compound & symmetry & system & method & result \\
\hline
Ca3WO6 & C2/m & - & DFT-HSE06 & lattice parameter a 9.730 Å; cell parameter along the b axis 5.722 Å; unit cell dimension c 5.649 Å; density 5.072 g/cm^3; average distance from each atom to its closest neighbor 2.032 Å; angle β between the conventional lattice vectors a and c 123.6 ° \\
orthorhombic Mn-Ni compound MnNi$_{5}$ & Cmmm, #65 & - & HISS & DOS within ~0.2 eV of E$_{F}$ 0.306 states/eV per atom; degree of spin polarisation around E$_{F}$ -27.03 %; highest spin moment of any atom 4.307 Bohr magnetons \\
tetragonal Pd-Cu-Ga compound PdCu$_{2}$Ga & P4/mmm, #123 & - & MACE-MPA-0 (machine-learned potential) & minimum optical phonon frequency ω$_{min}$ at the Γ point (imaginary modes negative) 113.8 cm^-1 \\
C11b Cr$_{2}$Al & I4/mmm, #139 & uniaxial strain ∥ [100]: +2%, transverse dimensions constant & DFT-r2SCAN & theoretical band gap E$_{g}$ 0.00 eV \\
cubic NbO$_{2}$ (niobium oxide) & Pa-3, #205 & - & PBEsol+DMFT & largest long-lived d-shell local moment in the paramagnetic state 0.429 Bohr magnetons; largest instantaneous d-shell magnetic moment 1.490 Bohr magnetons; quasiparticle mass renormalisation 1.515 \\
tetragonal Be$_{2}$CuAlTe$_{4}$ (beryllium copper aluminum telluride) & I-42m, #121 & at 3 GPa & PET-OMat-S (machine-learned potential) & V/N 24.1 Å³ per atom \\
orthorhombic Mg-Zr compound MgZr$_{3}$ & Pmmn, #59 & - & SCAN & theoretical band gap E$_{g}$ 0.00 eV \\
cubic Ir-Cu-Al compound IrCuAl$_{2}$ & Fm-3m, #225 & - & DFT (LDA) & bulk modulus 196 GPa \\